Calculated properties

| crystal | space group | functional | energy of formation [eV/atom] |
|---|---|---|---|
| Ba3Bi2F12 | P1 | r²SCAN | -3.42 |